SCAN gives TiNbAl4 (F-43m) a formation enthalpy of -0.35 eV per atom.
GGA-PBEsol gives monoclinic ordered Sr₀.₂₅Ca₀.₇₅SbN (Cm) a formation enthalpy of -0.59 eV per atom.
vdW-DF2 predicts that Nb3IrNi2 (P4/mmm) has a formation enthalpy of -0.27 eV per atom.
MS-B86bl gives trigonal ordered Ba₀.₅Ca₀.₅AuZn (P3̄m1) a formation enthalpy of -0.58 eV per atom.
LDA predicts that tetragonal SrNiGa₃ (I4mm) has a formation enthalpy of -0.49 eV per atom.
GGA-PBEsol gives monoclinic Mg₂Cd₂Hg₂TeS₅ (C2) a formation enthalpy of -0.68 eV per atom.
LDA gives NaInS2 (C2) (remark: doubtful: it includes the strain energy of another functional's geometry) a formation enthalpy of -0.92 eV per atom.
PET-OMat-S (machine-learned potential) gives monoclinic Pt₂SiGe₂ (Cm) a formation enthalpy of -0.27 eV per atom.
HSE06 predicts that monoclinic Na₂CdSnSTe₃ (Cm) (remark: doubtful: it includes the strain energy of another functional's geometry) has a formation enthalpy of -0.65 eV per atom.
vdW-DF-cx gives monoclinic Sc₄SbTe₄ (C2/m) (remark: doubtful: it includes the strain energy of another functional's geometry) a formation enthalpy of -1.24 eV per atom.
r²SCAN gives hexagonal BaZnCO₃F₂ (P6₃/m) a formation enthalpy of -2.59 eV per atom.
GGA-PBEsol gives Hf2Ru (P4/mmm) a formation enthalpy of -0.48 eV per atom.